DFT results

[LDA] ordered PbS0.375Se0.5Te0.125 (P4/mmm, tetragonal), Br_Se (site 2 of 2), 1 of 8 replaced (remark: doubtful): total spin magnetic moment of the cell = 0.000 Bohr magnetons, highest spin magnetic moment among all atomic sites = 0.000 Bohr magnetons
[r2SCAN+D3(BJ)-ATM] Al2Ga3InP6 (C2, monoclinic), P_i^{0}, 36 atoms/cell: total spin magnetic moment of the cell = 1 Bohr magnetons, highest spin magnetic moment among all atomic sites = 0.192 Bohr magnetons
[r²SCAN] ScF3 (Pm-3m), Pb substituting for Sc, 1 in 8: total spin magnetic moment of the cell = 1 Bohr magnetons, highest spin magnetic moment among all atomic sites = 0.266 Bohr magnetons
[r2SCAN+D3(BJ)-ATM] F6GaTl (R-3, rhombohedral), Ge_Tl, 1 of 4 replaced (remark: doubtful): total spin magnetic moment of the cell = 0.407 Bohr magnetons, highest spin magnetic moment among all atomic sites = 0.035 Bohr magnetons
[r²SCAN] AgCl7Rb2 (C2/m, monoclinic), V_Rb^{0}, 40 atoms/cell: total spin magnetic moment of the cell = 0.996 Bohr magnetons, highest spin magnetic moment among all atomic sites = 0.101 Bohr magnetons
[r²SCAN] HgMoO4 (C2/c, monoclinic), V_Hg^{0}, 24 atoms/cell (remark: doubtful: the moment doesn't fit the electron count, so bands are partly filled on this k-mesh): total spin magnetic moment of the cell = 1.287 Bohr magnetons, highest spin magnetic moment among all atomic sites = 0.480 Bohr magnetons
[r2SCAN+rVV10] ilmenite-type O3SnZn (R-3, rhombohedral), Ag_Sn, 1 of 8 replaced: total spin magnetic moment of the cell = 1 Bohr magnetons, highest spin magnetic moment among all atomic sites = 0.379 Bohr magnetons
[PBEsol] Bi2Cs2O5 (P1, triclinic), N_O (site 5 of 5), 5% N doping (remark: doubtful): total spin magnetic moment of the cell = 1 Bohr magnetons